## aluminum nitride (AlN), zinc-gallium pair (Zn_Al–Ga_Al), charge 0, spin 1/2, about Cs symmetry, nucleus: Al with 4 N at 1.87 to 1.90 Å, 1.9 Å from the atom with the most spin
PBEsol on HSE06 geometries results
remark: the isotropic part lacks core polarization
isotropic ²⁷Al HFCC: -15.1 MHz
²⁷Al dipolar hyperfine coupling b (A_∥ = a_iso + 2b): 0.49 MHz

## α-Al2O3 [R-3c], vanadium (V, which isn't a vacancy) on Al's site, charge +1, spin 1/2, about C1 symmetry, nucleus: Al with 6 O at 1.85 to 1.96 Å, 3.28 Å from the atom with the most spin
PBEsol on HSE06 geometries results
remark: the isotropic part lacks core polarization
isotropic ²⁷Al HFCC: 14.5 MHz
²⁷Al dipolar hyperfine coupling b (A_∥ = a_iso + 2b): 1.28 MHz

## cubic yttria [Ia3̄, cubic], hydrogen-aluminum pair (Hᵢ–Al_Y), charge 0, spin 1/2, on the Y site with 6 O at a mean 2.28 Å, about C1 symmetry, nucleus: Al with 4 O at 1.85 to 1.89 Å, part of the defect, 4.0 Å from the atom with the most spin
DD-PBE0 on HSE06 geometries results
remark: this charge is never the stable one; the isotropic part lacks core polarization
isotropic ²⁷Al HFCC: -0.53 MHz
²⁷Al dipolar hyperfine coupling b (A_∥ = a_iso + 2b): 0.34 MHz

## baddeleyite-type hafnia, sulfur-aluminum pair (S_O–Al_Hf), charge 0, spin 1/2, on the O site with 3 Hf at a mean 2.08 Å, about C1 symmetry, nucleus: Al with 4 O at 1.76 to 2.09 Å and 1 S at 2.25 Å, part of the defect, 2.25 Å from the atom with the most spin
DD-PBE0 on HSE06 geometries results
remark: this charge is never the stable one; the isotropic part lacks core polarization
isotropic ²⁷Al HFCC: -7.76 MHz
²⁷Al dipolar hyperfine coupling b (A_∥ = a_iso + 2b): 0.85 MHz